With r2SCAN+rVV10, we obtain for PbCl2-type barium chloride a crystal density of 3.99 g/cm³, a decomposition energy (negative if stable) of -1479 meV/atom and a cohesive energy E$_{c}$ of 4.65 eV per atom. In the lab, it shows a density of 3.856 g/cm³ (α) and a cohesive energy of 1282 kJ/mol (298 K, enthalpy of atomisation at 298.15 K).
With r2SCAN+U+rVV10, we obtain for FeNBr$_{2}$ in C2 a crystal density of 3.92 g/cm³ and a decomposition energy (negative if stable) of 42 meV/atom.